Q: What does r2SCAN give for HfZr3As2P2 [P3m1]?
A: The reflectance (λ = 450 nm) is 43 %, the reflectance (λ = 550 nm) is 48 %, the reflectance (λ = 633 nm) is 48 % and the reflectance (λ = 650 nm) is 49 %.

Task: estimate the r2SCAN result for orthorhombic SrAu4Si [Cmcm, #63].
Answer: reflectance (λ = 450 nm) 59 %, reflectance (λ = 550 nm) 64 %, reflectance (λ = 633 nm) 68 % and reflectance (λ = 650 nm) 69 %

Task: estimate the r2SCAN result for tetragonal Pt5SnSi [P4/mmm, #123].
Answer: reflectance (λ = 450 nm) 58 %, reflectance (λ = 550 nm) 57 %, reflectance (λ = 633 nm) 61 % and reflectance (λ = 650 nm) 62 %

Task: estimate the r2SCAN+rVV10 result for monoclinic Ba3Ge2Bi3 [C2/m, #12].
Answer: reflectance (λ = 450 nm) 45 %, reflectance (λ = 550 nm) 41 %, reflectance (λ = 633 nm) 43 % and reflectance (λ = 650 nm) 44 %